First-principles data

formula  space group  case  method  result
niobium phosphide  I4_1md  -  revPBE  lowest zone-center optical phonon frequency (negative if imaginary) 178.3 1/cm
LaIr5  P6/mmm  on the lattice of LaNi5  LAK  D(E) averaged from about 0.2 eV below to about 0.2 eV above EF 0.971 states/eV per atom